DFT results

bare (001) surface of monoclinic HfO2, Hf atom (bonded to 4 N, and to 2 O of the surface) of intact adsorbed Hf(NMe2)4, coverage 0.95 per nm² by r2SCAN+rVV10 (remark: the surface is metastable, as it has a lower form; partly dissociated, with a bond stretched by over 18%; includes a rearrangement of the slab) => min. Hf-N bond distance 2.06 angstrom, longest Hf–N bond 2.42 angstrom, minimum Hf–O bond distance to the substrate 2.17 angstrom, distance from Hf to the farthest surface O atom bonded to it 2.21 angstrom, Δz above the uppermost heavy atom of the adsorbate-free surface 1.7 angstrom